Calculated properties

HSE06 hybrid DFT run on alpha-quartz SiO2 (P3_221), O–H defect pair (O_i–H_i), charge 0, spin 1/2, about C1 symmetry, nucleus: Si with 4 O at 1.60 to 1.61 Å, 2.9 Å from the atom with the most spin (remark: the isotropic part lacks core polarization) finished: isotropic hyperfine constant a(²⁹Si) = 2.11 MHz, ²⁹Si anisotropic HFCC A_aniso (A∥ = A_iso + 2A_aniso) = -0.55 MHz
r2SCAN on HSE06 geometries run on diamond cubic Si, interstitial vanadium, charge +2, spin 3/2, about Td symmetry, nucleus: Si with 4 Si at 2.35 to 2.36 Å, 5.96 Å from the atom with the most spin, mean of 12 alike (remark: the isotropic part lacks core polarization) finished: isotropic hyperfine constant a(²⁹Si) = -1.34 MHz, ²⁹Si anisotropic HFCC A_aniso (A∥ = A_iso + 2A_aniso) = -0.20 MHz
PBEsol on HSE06 geometries run on 4H-SiC (P6_3mc), vacancy–Mg defect pair (VC–MgSi), 4H polytype, charge -1, spin 1/2, on the hexagonal site of C and the quasi-cubic site of Si, about Cs symmetry, nucleus: Si with 3 C at 1.88 Å, with the most spin (remark: the isotropic part lacks core polarization) finished: isotropic hyperfine constant a(²⁹Si) = -278 MHz, ²⁹Si anisotropic HFCC A_aniso (A∥ = A_iso + 2A_aniso) = -43.1 MHz
PBEsol on HSE06 geometries run on beta-Si3N4, Si-site Cr (CrSi), charge -2, spin 2, about Cs symmetry, nucleus: Si with 4 N at 1.64 to 1.76 Å, 3.08 Å from the atom with the most spin, mean of 2 alike (remark: the isotropic part lacks core polarization) finished: isotropic hyperfine constant a(²⁹Si) = -9.71 MHz, ²⁹Si anisotropic HFCC A_aniso (A∥ = A_iso + 2A_aniso) = -0.45 MHz
r2SCAN on HSE06 geometries run on zinc blende Si0.5Ge0.5, vacancy–vacancy defect pair (VSi–VGe), an ordered alloy, charge -1, spin 1/2, about C1 symmetry, nucleus: Si with 3 Ge at 2.47 to 2.61 Å and 2 Si at 2.78 to 2.82 Å, 4.41 Å from the atom with the most spin (remark: the ground state is unsure; sensitive to the k-mesh; rough, as it's sensitive to the k-mesh; the isotropic part lacks core polarization) finished: isotropic hyperfine constant a(²⁹Si) = -107 MHz, ²⁹Si anisotropic HFCC A_aniso (A∥ = A_iso + 2A_aniso) = 2.55 MHz
HSE06 hybrid DFT run on zircon-type HfSiO4, vacancy–vacancy defect pair (VO–VHf), charge -3, spin 1/2, about Cs symmetry, nucleus: Si with 3 O at 1.63 Å, with the most spin (remark: the isotropic part lacks core polarization) finished: isotropic hyperfine constant a(²⁹Si) = -845 MHz, ²⁹Si anisotropic HFCC A_aniso (A∥ = A_iso + 2A_aniso) = -53.1 MHz
DD-PBE0 on HSE06 geometries run on sinoite (Si2N2O), vacancy–vacancy defect pair (VO–VO), charge -1, spin 1/2, about Cs symmetry, nucleus: Si with 1 O at 1.64 Å and 3 N at 1.72 to 1.74 Å, 3.07 Å from the atom with the most spin, mean of 2 alike (remark: the isotropic part lacks core polarization) finished: isotropic hyperfine constant a(²⁹Si) = -14.8 MHz, ²⁹Si anisotropic HFCC A_aniso (A∥ = A_iso + 2A_aniso) = -0.66 MHz